First-principles data

1. Ge(111), with one H on each top Ge atom, etch step I(g) → I (on the site's own Ge), with none of the surface's bonds parted (the first reaction of I• near the Ge-Ge back bond of (*Ge)3GeI), 1.25 nm² cell: rev-vdW-DF2//r²SCAN+rVV10 (remark: not checked against measurements; without the halogen atom's spin-orbit coupling) adsorption energy before reaction (negative if bound) -0.64 eV
2. amorphous HfO2 with 6.7 F per nm², O atom (bonded to C, and to Hf of the surface) of intact adsorbed Mo(CO)6, coverage 0.84 per nm²: HSE06 ΔSCF on r²SCAN+rVV10 geometries (remark: its lab check passed, but had no case like this; one small patch, and a learned potential made the glass; the surface is metastable, as it has a lower form) binding energy Eb of the oxygen 1s level with respect to the vacuum level of the surface without adsorbates (calibrated to one measured line) 539.76 eV, O 1s BE shift from the substrate signal 4.14 eV
3. HfZrO4 [Pc], C on O's site next to F on O's site, polar orthorhombic phase, Hf and Zr in alternate (001) planes, charge -2, spin 1/2, on the O site with 1 Hf and 2 Zr at a mean 2.11 Å and the O site with 2 Hf and 2 Zr at a mean 2.19 Å, about C1 symmetry, nucleus: Zr with 7 O at 2.08 to 2.22 Å, 3.31 Å from the atom with the most spin: HSE06 (remark: hardly checked against measurements for such a metal; much of the isotropic part may be the PAW potential's error; the isotropic part is numerically unsure by about 3 MHz; the orbital term is left out, and may be large; the isotropic part lacks core polarization) zirconium-91 principal hyperfine coupling (smallest in magnitude) 13.6 MHz, intermediate-magnitude principal value of the ⁹¹Zr hyperfine tensor 23.5 MHz, largest-magnitude principal value of the ⁹¹Zr hyperfine tensor 27.7 MHz
4. a-Si2N2O with 1.7 NH2/nm², 3.4 OH/nm² and 3.4 NH/nm², C atom (in CH3O3S, which has no bond to the surface; bonded to 3 H and S) of reacted MeSO3H (split into CH3O3S (with no bond to the surface) and H (on N)), θ = 0.85 nm⁻²: PBEsol ΔSCF on r²SCAN+rVV10 geometries (remark: its lab check passed, but had no case like this; one small patch, and a learned potential made the glass; the surface is metastable, as it has a lower form; other products may be lower) binding energy Eb of the carbon 1s level with respect to the vacuum level of the surface without adsorbates (calibrated to one measured line) 290.10 eV
5. hydroxylated wurtzite ZnO(0001), with 5.6 bridging OH per nm², surface Zn atom (bonded to 4 O; 1.4 Å below the adsorbate-free surface's top heavy atom) beside the adsorbed product of the step O-ZnEt* + OH → O-Zn(OH)* + Et (earlier: ZnEt2 binds at O-H and loses Et as C2H6), coverage 0.92 per nm²: PBEsol ΔSCF on r²SCAN+rVV10 geometries (remark: its lab check passed, but had no case like this; the slab has an unscreened polarization field; the slab's own field lowers the top's lines by roughly 0.2 eV against the substrate's; the product may have lower forms) Zn 2p3/2 BE shift from the substrate signal 0.59 eV
6. fluorinated monoclinic ZrO2(-111), with 18.0 F per nm², ligand transfer F* + Al(C2H5)3 → C2H5* + AlF(C2H5)2, which hands C2H5 to a top Zr atom (originally bonded to 5 F and 3 O), 1.33 nm² cell: r²SCAN+rVV10 (remark: this method missed its lab check on barriers; a higher saddle may lie on the way; a lower path may exist; the starting site has a lower form; the surface is metastable, as it has a lower form) activation energy Ea, referenced to the adsorbed state 0.39 eV, transition-state energy relative to the separated reactants -0.57 eV, reverse barrier from the adsorbed products 0.88 eV
7. the reaction SiClF* → SiCl* + F* on Co/Si-terminated CoSi2(110): RPBE//rev-vdW-DF2 (remark: not checked against measurements) reaction energy with each species adsorbed separately -0.28 eV
8. Os [P63/mmc, No. 194], N_i migration, at the highest-energy saddle point for 3D diffusion, N coordinated by 3 Os: r2SCAN Bader charge on N -1.01 e, N Bader volume 7.0 Å³
9. CH2C(CH2)N* → CH2CN* + CH2* on Hf/N-terminated HfN(100): RPBE//rev-vdW-DF2 (remark: not checked against measurements) reaction energy with each species adsorbed separately 0.40 eV
10. the reaction Ta(CH3)(NH)Cl2* → Ta(CH3)Cl2* + NH* on N-terminated ε-TaN(10-11): rev-vdW-DF2 (remark: this method missed its lab check; the saddle has no imaginary mode on a rigid slab; the barrier may be far too high, as the path may not begin at the reactant's lowest pose) energy barrier for the surface reaction from the adsorbed initial state 0.72 eV
11. α-AlF3(01-12) at its sixfold-coordinated site, reaction Al(Me2amd)* + F* + H(Me2amd)(g) → Al(Me2amd)2* + HF(g) (Me2amd = N,N'-dimethylacetamidinate) at a top Al atom (originally bonded to 6 F), simulation cell with a 1.92 nm² cross-section parallel to the surface: ωB97M-V//r²SCAN+rVV10 (remark: not checked against measurements; a state may be metastable) reaction energy of the ligand's uptake 1.58 eV
12. ZnTe (F-43m) with I on 6.25% of the Te sites (1.1×10²¹ cm⁻³), periodic array of neutral dopants, at the undoped r2SCAN+rVV10 lattice, no spin-orbit coupling: HSE06 on r²SCAN geometries (remark: not checked against measurements; the sampled k-points may miss some valleys) Fermi level referenced to the CBM in the charged, jellium-compensated undoped cell with as many conduction electrons 0.724 eV